First-principles data

| Crystal | Case | Functional | Remark | Result |
|---|---|---|---|---|
| an O vacancy in a stack of monoclinic HfO2(010) between TiN(001) electrodes | 7.2 Å from the electrode's outer plane at interface 2, in the monoclinic HfO2, at a site bonded to 3 Hf, 9.4×10¹³ per cm² | r²SCAN | one site in one model; not checked against measurements | E$_{f}$(E$_{F}$,electrode) relative to molecular O$_{2}$ 6.88 eV; electrode scavenging energy for this O, substituting an interior N that is pushed to or towards the interface, negative if favorable 6.97 eV; energy to transfer this site's O onto an already vacant N site of the electrode (negative if energetically favourable) 2.32 eV; energy to move O from this site to the nearer interface (negative if favorable) 1.01 eV |
| vacancy on an O site in a stack of amorphous ZrO$_{2}$ with TiN(001) electrodes on both sides | 2.0 Å from the electrode's outer plane at interface 1, at a site bonded to 1 Ti + 3 Zr, 8.6×10¹³ per cm² | PBEsol | one site in one model; not checked against measurements | E$_{f}$(E$_{F}$,electrode) relative to molecular O$_{2}$ 5.29 eV; O scavenging energy with the electrode interior taking up this site's O interstitially (negative = energy gain) 6.84 eV; energy to transfer this site's O onto an already vacant N site of the electrode (negative if energetically favourable) 0.98 eV |
| La_Hf in an MIM capacitor (monoclinic HfO$_{2}$(010) dielectric, W(110) electrodes, 5.6 extra O/nm²) | 2.7 Å from the electrode's outer plane at interface 1, at a site bonded to 6 O, 9.4×10¹³ per cm² | LAK | one site in one model; not checked against measurements | energy of formation with respect to double hexagonal close-packed lanthanum and hexagonal close-packed hafnium, with the Fermi level set by the electrode 0.96 eV |
| substitutional Y_Al in the a-Al$_{2}$O$_{3}$-based stack between Mo(110) electrodes, O excess 6.2 nm⁻² | 2.4 Å from the electrode's outer plane at interface 1, at a site bonded to 5 O, 8.9×10¹³ per cm² | r²SCAN | one site in one model; not checked against measurements | formation energy at the electrode's Fermi level (against hcp Y and fcc Al) -0.76 eV |